Computed values

[ωB97M-V//ωB97X-D3(BJ)] gaseous C6H5I, name: iodobenzene: C 2p contribution to the orbital occupied by the extra electron at the optimized anion geometry = 41 %, I 5p contribution to the orbital occupied by the extra electron at the optimized anion geometry = 40 %, C 2s contribution to the orbital occupied by the extra electron at the optimized anion geometry = 12 %, root-mean-square radius of the excess electron's orbital at the optimized anion geometry = 2.1 Å
[r2SCAN+rVV10//rev-vdW-DF2] reaction PtCl2(CO)2(g) + Si2H6(g) → PtSi(s) + SiCl2(g) + 2 CO(g) + 3 H2(g) (remark: this method missed its lab check, putting depositions too far uphill): electronic energy of reaction = -0.41 eV, thermodynamic driving force as ΔG of reaction at 200 °C, each gas at 1 bar = -3.01 eV, thermodynamic driving force as ΔG of reaction at 300 °C, each gas at 1 bar = -3.50 eV, thermodynamic driving force as ΔG of reaction at 400 °C, each gas at 1 bar = -3.99 eV
[optB88-vdW//r2SCAN+rVV10] bare (110) face of tungsten, RuO4 adsorbed, 1.13 nm² surface unit cell (remark: not checked against measurements; a lower, reacted state exists): adsorption energy for molecular (undissociated) adsorption, negative if favorable = -8.72 eV
[rev-vdW-DF2] SiF2 adsorbed on Si-terminated TiSi2(111) (Strukturbericht C54) (remark: this method missed its lab check): E_ads (negative if bound) = -1.66 eV, ΔE_form with HF, SiH4 and H2 gases as the energy reference = -2.76 eV